Calculated properties

VTiSiN [R3m], P = 1.5 GPa by DFT-PBE => density of states within about 0.2 eV of the Fermi level 0.947 states/eV per atom, mean Fermi velocity 3.050 10⁵ m/s
ScInN2 [P4/mmm], +3.6% uniaxial deformation along [110] by DFT-PBEsol => volume 12.1 Å³/atom